## TiN(111), with a full layer of NH in the places of the next N, band of the Mo-N stretch of N bonded to Mo and three Ti (mixed with the symmetric Ti-N stretch of N bonded to Mo and three Ti; one mode per cell) at the reacting site after the step N-H* + MoO2Cl2 → N-MoO2Cl* + HCl, 0.9 nm² cell
r²SCAN+rVV10 results
remark: not checked against measurements; an idealized termination; the product may have lower forms
IIR per cell (E ⊥ surface): 80 km/mol

## polar Pca2₁ phase of Hf₀.₅Zr₀.₅O₂ doped with C on 1.56% of anion sites and compensated by vacancies on 1.56% of O sites, stress-free, one quasi-random Hf16Zr16CO62 cell
DFT-HSE06 results
remark: not checked against measurements
arithmetic mean of the Voigt and Reuss bulk moduli: 217 GPa
GH: 106 GPa

## Zn₂SnO₄ (P₄₁₂₂), with 12.5% of Zn replaced by Hf (3.1 × 10^21 cm^-3), periodic array of neutral dopants, site beside 6 O, at the undoped r2SCAN lattice, site symmetry 1, no spin-orbit coupling
DFT-r2SCAN results
remark: not checked against measurements; another form is close in energy, and other methods may prefer it
calculated average energy of the lowest dopant band in the gap above the VB edge: 0.15 eV
calculated E_min(IB) − E_VBM for the lowest in-gap impurity band: 0.02 eV
calculated maximum energy of the lowest defect band in the gap above the valence band edge: 0.26 eV
filling fraction of the lowest-lying in-gap impurity band: 100 %
Hf-projected weight of the lowest gap impurity band: 1 %
fraction on the neighbours of Hf of the lowest impurity band in the gap: 9 %

## HfI₄ + Ga(CH₃)₃ → Hf(CH₃)I₃ + Ga(CH₃)₂I (gas-phase ligand exchange)
collision-limit rate theory on PBE0-D3(BJ)//ωB97X-D3(BJ) results
remark: not checked against measurements; no saddle was found, and the real rate may be far lower
base-10 logarithm of an upper limit to the limiting high-pressure rate constant k∞ in cm³ molecule⁻¹ s⁻¹ at 100 °C: -10.4
base-10 logarithm of an upper limit to the limiting high-pressure rate constant k∞ in cm³ molecule⁻¹ s⁻¹ at 200 °C: -10.0
base-10 logarithm of an upper limit to the limiting high-pressure rate constant k∞ in cm³ molecule⁻¹ s⁻¹ at 300 °C: -9.8
base-10 logarithm of an upper limit to the limiting high-pressure rate constant k∞ in cm³ molecule⁻¹ s⁻¹ at 400 °C: -9.7

## hydrogen-terminated Ge(111) surface, reaction GeCl2(g) + H* → GeHCl2* (insertion in a surface bond) at a surface Ge atom, 1.25 nm² cell
transition-state theory on HSE06-D3(BJ)//r²SCAN+rVV10 with a CCSD(T) cluster correction results
remark: not checked against measurements
log10 r (r in s⁻¹ per free site), from the gas phase at 1 Torr and 300 °C: -4.5
log10 r (r in s⁻¹ per free site), from the gas phase at 1 Torr and 400 °C: -3.6
log10 r (r in s⁻¹ per free site), from the gas phase at 1 Torr and 500 °C: -3.0
log10 k_ads→TS (k in s⁻¹) at 300 °C: 2.7
log10 k_ads→TS (k in s⁻¹) at 400 °C: 4.1
log10 k_ads→TS (k in s⁻¹) at 500 °C: 5.2

## AlN, tungsten replacing aluminum (WAl), charge +2, spin 1/2, about Cs symmetry, nucleus: Al with 4 N at 1.86 to 1.95 Å, 3.21 Å from the atom with the most spin, mean of 2 alike
DFT-HSE06 results
remark: the isotropic part lacks core polarization
smallest-magnitude principal value of the ²⁷Al hyperfine tensor: 7.52 MHz
principal ²⁷Al hyperfine coupling of second-largest magnitude: 8.16 MHz
aluminum-27 A-tensor principal value with the largest magnitude: 11.1 MHz

## lead adatom on rhodium (100)
r²SCAN+rVV10 results
remark: the program warned about an electronic state
shortest interatomic distance to Rh at the top of the lowest hopping barrier: 2.65 Å
height above the topmost atom of the clean surface at the saddle point of the lowest-barrier hop: 2.26 Å
Bader charge at the saddle point of the lowest-barrier hop: 0.53 e
magnitude of the adatom's Hirshfeld spin moment at the transition state of the lowest-barrier hop: 0.00 μB

## bare GaN(10-10), ordered monolayer of the phosphonic acid C6H6F9O3P (R-PO(OH)2 → RPO3H* + H*, R = 1H,1H,2H,2H-perfluorohexyl, H* on a surface anion), 2.43 molecules per nm², 2 per cell
r²SCAN+rVV10 on rev-vdW-DF2 geometries results
remark: not checked against measurements; protons moved, so the layer isn't quite the equation's product
monolayer formation energy per molecule from the uncoated substrate and the vapor (negative values favorable): -5.97 eV